DFT results

- SrPt2Zn3 (space group P6/mmm): TM formation energy -0.53 eV per atom
- Li3NbSe2Te2 (space group Cmm2, #35): MACE-MPA-0 (machine-learned potential) formation energy -0.89 eV per atom
- AuIn2 (space group R-3m, #166): LDA (remark: doubtful: it includes the strain energy of another functional's geometry) formation energy -0.03 eV per atom [experiment: AuIn2 (Fm-3m): formation enthalpy -0.26 eV/atom (298.15 K)]
- As4Be2GeSn (space group I-4, #82): r²SCAN formation energy -0.24 eV per atom
- elpasolite cesium lithium lanthanum chloride (space group Fm-3m, #225): LDA formation energy -2.35 eV per atom
- Al2CuSbSe2 (space group I-4m2, #119): GGA-PBEsol formation energy -0.38 eV per atom
- BrCsO4 (space group F-43m, #216): r²SCAN (remark: doubtful: two programs disagree under PBEsol) formation energy -0.46 eV per atom
- CGe4Si2Sn (space group Pm, #6): SOGGA11 formation energy 0.28 eV per atom
- NbPt2Rh2VZn2 (space group C222, #21): OFR2 formation energy -0.54 eV per atom
- AgInSb (space group Ima2): PET-OMAD-S (machine-learned potential) formation energy 0.01 eV per atom
- ScInZr2N4 (space group Cmmm): MACE-MPA-0 (machine-learned potential) formation energy -1.20 eV per atom
- Pt2Sc3 (space group P-3m1, #164): HSE formation energy -1.23 eV per atom
- I7InPbSn (space group Cm, #8): PET-OMAD-S (machine-learned potential) formation energy -0.69 eV per atom
- As2In5Sb3 (space group C2, #5): r2SCAN+SOC formation energy -0.30 eV per atom
- BCu2InSe4 (space group I-4, #82): SG4 formation energy -0.22 eV per atom
- HfMgZn2 (space group Fm-3m, #225): r²SCAN formation energy -0.15 eV per atom
- AgCuMgSe4Si (space group I-4, #82): PBEsol+D3(BJ)-ATM formation energy -0.44 eV per atom
- Cu2S4V (space group P-42m, #111): HSE06+D3(BJ) formation energy -0.52 eV per atom
- InO6SbSr2 (space group C2/m, #12): GGA-PBEsol formation energy -2.28 eV per atom
- Al2RuTi (space group F-43m, #216): RPA@r2SCAN formation energy -0.56 eV per atom
- S2Se2SnTi (space group P-3m1, #164): rVV10 formation energy -0.79 eV per atom
- HgMgTe2 (space group P3m1, #156): SG4 formation energy -0.42 eV per atom
- Rb3KSe2 (space group P-4m2): GGA-PBEsol formation energy -1.06 eV per atom
- GaNb2Sb3 (space group P-4m2, #115): PET-OMAD-S (machine-learned potential) formation energy -0.33 eV per atom
- Cu5Ti (space group F-43m, #216): LDA formation energy -0.02 eV per atom
- GaPdRuZr (space group I-4m2, #119): HSE formation energy -0.81 eV per atom
- ScFe2In (space group Fm-3m): LDA (remark: doubtful) formation energy -0.04 eV per atom
- AuCu2InSn8 (space group I4/mmm, #139): GGA-PBEsol formation energy 0.00 eV per atom
- Ca2YZn (space group P4mm, #99): r²SCAN formation energy -0.14 eV per atom
- AlGaIn2Te4 (space group I-42m, #121): MACE-MPA-0 (machine-learned potential) formation energy -0.37 eV per atom
- Al2CuTi3 (space group P4/mmm, #123): MACE-MPA-0 (machine-learned potential) formation energy -0.30 eV per atom
- IrNi3Y2 (space group R-3m, #166): rSCAN (remark: doubtful: it includes the strain energy of another functional's geometry) formation energy -0.55 eV per atom